Calculated properties

## missing O atom with S added, near the boundary of amorphous Al2O3 on amorphous InGaZnO4, 2.4 Å into the amorphous InGaZnO4 from interface 1
HISS results
remark: one site in one model; a nearby site is lower; a lower state of another sort isn't counted; a lower structure may be missing; includes a wider rearrangement of the stack; not checked against measurements
binding energy (positive if bound) relative to a free S atom (charge +2 before and after): 3.01 eV
binding energy (positive if bound) relative to a free S atom (Fermi level at the VBM of amorphous InGaZnO4): 7.59 eV
binding energy (positive if bound) relative to a free S atom (Fermi level at mid-gap of amorphous InGaZnO4): 4.04 eV